DFT results

[r2SCANh] TcMg₁₂As₅N₁₈ (space group No. 8): computed bandgap energy = 1.76 eV
[r2SCAN+rVV10] Cd₂Sr₄As₂Se₃ (space group No. 164): computed bandgap energy = 1.07 eV
[HSEsol] In₇Au₈PbSe₁₆ (space group No. 81): mean atomic volume = 28.3 A^3/atom
[r2SCAN meta-GGA] Fe₄HfSc (space group No. 186), (0001) facet: specific surface energy = 2.23 J/m2